DFT results

| crystal | symmetry | system | functional | remark | result |
|---|---|---|---|---|---|
| two-dimensional WSe2 monolayer | - | recoil ejection of Se from the surface, θ = 50° from the outward normal, φ random over open azimuths, highest atom Se with 3 Se-W surface bonds, E_R = 7.022 eV, 1.51 nm² cell, T = 0 K, one trajectory | r2SCAN molecular dynamics | - | atomic-sphere magnetic moment of the Se at t = 271.16 fs 1.09 μ_B |
| hexagonal AuSn | P63/mmc, hexagonal | NiAs prototype, fully relaxed shear in the (10-10)[-12-10] slip system | DFT (PBEsol) | the same calculation in r2SCAN missed its lab check; in r2SCAN an instability sets in before the peak | theoretical shear strength at the first true-stress peak 3.18 GPa |
| a shorted capacitor of wurtzite Al0.67Sc0.33N (0001) between Mo(110) electrodes | - | 8 cation planes thick, ordered alloy with zigzag chains of the rarer cation, bcc Mo strained to fit the film, abrupt single-domain model, with 1/3 N removed and 1/3 O added for each outermost cation at its top interface, polarized away from the top interface | PBEsol on r2SCAN+rVV10 geometries | the same calculation in HSE06 missed its lab check | Φ_n (P pointing away from the interface) 0.83 eV; electron Schottky barrier height with polarization pointing toward the interface 1.17 eV; hole Schottky barrier height with polarization pointing away from the interface 2.05 eV; hole injection barrier at the electrode to which the polarization points 1.71 eV |
| O dangling bond backed by one Al near the amorphous Al2O3/monolayer MoS2 interface | - | 0.9 Å into the amorphous Al2O3 from interface 2, total charge 0, reaction: O-H → bare O + H on a nearby anion | RPBE + transition-state theory with a kT/h prefactor | one path at one site in one model; a route with other bond changes is lower; not checked against measurements | log10 of the ZPE-corrected forward rate constant in s⁻¹ at 125 °C -24.6; log10 of the ZPE-corrected forward rate constant in s⁻¹ at 400 °C -9.1; zero-point-corrected log10 of the reverse reaction rate in s⁻¹ at 125 °C 10.8; zero-point-corrected log10 of the reverse reaction rate in s⁻¹ at 400 °C 11.9 |
| RuH2(PF3)4* → RuH(PF3)4* + H* on Ru(0001) precovered with 5.7 CO/nm² | - | cell cross-section 1.59 nm^2 | harmonic transition-state theory on optB88-vdW//rev-vdW-DF2 | the same calculation in rev-vdW-DF2 missed its lab check on clean surfaces' barriers; it may split as it lands; may be too fast, as any rise to the separated fragments isn't counted | log10 k_f(200 °C) in s⁻¹ 11.7; log10 k_f(300 °C) in s⁻¹ 12.0; log10 k_f(400 °C) in s⁻¹ 12.1 |
| cubic Ta | Im-3m, cubic | Zn in solid solution | PBEsol on r2SCAN geometries | the same calculation in r2SCAN missed its lab check | activation energy for interstitial diffusion at equilibrium, referenced to the most stable site 3.86 eV |
| diffusion of the pair of substitutional S and a vacancy on Co sites along the Σ5 (310)[001] symmetric tilt grain boundary in fluorite CoSi2 | - | - | DFT (r2SCAN) | not checked against measurements; the defect's lowest form includes an antisite, and might come apart | defect formation energy at the boundary minus that of the same defect in bulk CoSi2 -3.20 eV |
| c-[CCCH2CH2CCH(O)CH2CH2]* + O* → c-[CCCH2CH2CH(O)CCH2CH]* + OH* on Ir(100) | - | - | harmonic transition-state theory on r2SCAN+rVV10//rev-vdW-DF2 | the same calculation in rev-vdW-DF2 missed its lab check on barriers | 200 °C forward rate constant per site at unit coverages, log10(k/s⁻¹) -3.9; 300 °C forward rate constant per site at unit coverages, log10(k/s⁻¹) -0.9; 400 °C forward rate constant per site at unit coverages, log10(k/s⁻¹) 1.2; log10 of the reverse rate constant in s⁻¹ at 300 °C, per site at unit coverages -4.0 |